Computed values

mercury zinc telluride HgZnTe2 [No. 26] by r2SCAN+rVV10 → me* 0.06 m_0
barium cobalt oxide Ba2CoO4 [No. 62] by r2SCAN+U → me* 14.00 m_0
C22H28Cl6O9 [No. 160] by r2SCAN+rVV10 → me* 33.00 m_0
copper platinum bromide Cu2PtBr6 [No. 148] by r2SCAN+rVV10 → me* 1.30 m_0
calcium titanium oxide CaTi2O5 [No. 63] by r²SCAN → me* 1.50 m_0
titanium diphosphate (TiP2O7) [No. 14] by r²SCAN → me* 3.30 m_0
lanthanum zinc sulfide La2ZnS4 [No. 62] by r2SCAN+rVV10 → me* 1.20 m_0
LiCd2(SeO3)2(OH) [No. 14] by r²SCAN → me* 1.40 m_0
rubidium iridium oxide Rb3IrO2 [No. 58] by r2SCAN+rVV10 → me* 10.00 m_0
RbAgHfSeS2 [P21/m] by r2SCAN+rVV10 → me* 0.68 m_0
Ca2MgPoO6 [P21/c] by r²SCAN → me* 0.79 m_0
rubidium potassium gallium chloride RbKGa2Cl8 [No. 148] by r2SCAN+rVV10 → me* 0.60 m_0
NaGe2VO6 [No. 15] by r2SCAN+U → me* 16.00 m_0
Rb6Ta4S25 [C2/c] by r2SCAN+rVV10 → me* 1.70 m_0
nickel vanadium oxide NiV3O8 [No. 1] by r2SCAN+U → me* 4.70 m_0
strontium vanadium oxide SrV2O5 [No. 59] by r2SCAN+U → me* 4.50 m_0